non-crystalline In-Zn oxide of metal composition In:Zn = 2:1, O atom (bonded to 4 Zn; 2.56 Å from the defect) at an O vacancy holding two H (charge +2; as one H on metal and a hydroxyl; the missing O was bonded to 2 In and 2 Zn; nearest metals Zn at 2.2 Å, In at 2.2 Å, Zn at 2.3 Å, In at 2.6 Å and In at 2.9 Å) by r2SCAN (remark: not checked against measurements; a learned potential made the glass; includes a lasting rearrangement of the glass; without the cell's charged background, about 0.2 eV higher per unit of positive charge; with the core hole its sign may differ) -> initial-state O 1s binding energy relative to the average for oxygen in the defect-free film 0.43 eV, initial-state oxygen 1s core-electron binding energy minus that of the same atom without the defect 0.48 eV
wurtzite AlN [P63mc], C on N's site next to Mg on Al's site, charge -1, spin 1/2, about C3v symmetry, nucleus: C with 3 Al at 1.91 Å and 1 Mg at 2.16 Å, part of the defect and with the most spin by r2SCAN on HSE06 geometries (remark: in a test radical the isotropic part was over 25% off the all-electron value) -> ¹³C Fermi contact term a 75.4 MHz, dipolar ¹³C hyperfine coupling constant T (A∥ = a_iso + 2T) 60.1 MHz